| compound | space group | system | functional | remark | magnetic moment [μB per atom] |
|---|---|---|---|---|---|
| CoCuNi(110) slab | P4mm | 3.5 Å thick | r2SCAN | - | 0.94 |
| GaMn2W | Fm-3m | - | HSE06 | doubtful: the run may have ended in a false, metastable or unconverged electronic or spin state | 0.25 |
| AuBe5-type HfNi5 | - | - | HSE06 | - | 0.34 |
| rock-salt BiPu | - | - | BEEF-vdW | not the ground state | 2.55 |
| β-N3U2(0001) slab | - | 11.3 Å thick | MS1 | - | 0.60 |
| CrFrSe2(11-20) slab | R-3m | 7.7 Å thick | HSE06 | - | 0.75 |
| ClPrTe | P4/nmm | - | PBEsol+U | - | 0.67 |
| Ga3Mn | Fmmm | - | optB86b-vdW | - | 0.67 |
| Mn3Ga2Al2 | C2/m | (100) surface, 8.1 Å film | N12 | - | 1.07 |
| CrRh3(0001) slab | P6_3/mmc | 4.2 Å thick | PBEsol | doubtful | 0.36 |
| Co5CrMo2 | Cmmm | - | r2SCAN | doubtful | 0.30 |
| NdNiSb2 | P4/nmm | - | mBEEF | - | 0.89 |
| AlMn2Si | - | (100) film, around 8 Å in thickness, indices relative to the ordered structure's axes, outermost Al exchanged for Ga | HSE06 | - | 1.56 |
| Hf2VTe6 | C2/m | sheet, 2 layers | HSE06+D3(BJ) | - | 0.20 |
| CFe2Si2Tb2 | C2/m | - | HISS | - | 1.79 |
| AgAlCo2(11-20) slab | P-6m2 | 5.3 Å thick | HSE06 | - | 0.96 |
| D03 Mg3Pr(110) slab | - | 5.2 Å thick | mBEEF | - | 0.69 |
| I6MnSbTl(11-20) slab | P312 | 3.8 Å thick | r2SCAN | - | 0.56 |
| NiPPd | - | (100) film, around 14 Å in thickness, indices relative to the ordered structure's axes, outermost Ni exchanged for Mn | r2SCAN | - | 0.28 |
| CrFeCoGa | F-43m | (110) surface, 8.0 Å film | PBEsol | doubtful | 0.17 |
| Rb2CrCl4 | I4/mmm | - | PBEsol+SOC | - | 0.57 |
| Co5Fe(010) slab | Cmmm | 10.5 Å thick | r2SCAN | - | 2.02 |
| Fe5Ga | C2/m | - | HISS | - | 2.30 |
| Ni8P(101) slab | I4/mmm | 9.4 Å thick | WC | - | 0.31 |
| CoNi2Si4V2 | P3m1 | - | r2SCAN+rVV10 | - | 0.17 |
| AlS4SrV | P4/nbm | - | SCAN | - | 0.29 |
| NdTe3 | Cmcm | - | HISS | - | 0.75 |
| CoCu4 | - | (0001) film, parent-cubic {111} orientation, thickness of about 10 Å, with replacement of the outermost copper by ruthenium | rVV10+SOC | - | 0.43 |
| Ta2CrSe6 | C2/m | sheet, 2 layers | MGGAC | - | 0.28 |
| Fe5Hf6Ni(001) slab | Immm | 6.6 Å thick | HISS | doubtful | 0.55 |
| MnNiSn(110) slab | F-43m | 6.1 Å thick | r2SCAN+rVV10 | - | 1.49 |
| AlMnSi(010) slab | Pnma | 4.5 Å thick | r2SCAN | doubtful | 0.91 |